Simulation summary

Q: What does PBEsol give for isolated Al(ads) on biaxially strained Cu(100) (ε = −1.5%, compressive) (remark: not checked against measurements)?
A: The hopping diffusion barrier in the easiest direction is 0.540 eV and the barrier for exchange with a surface atom is 0.845 eV.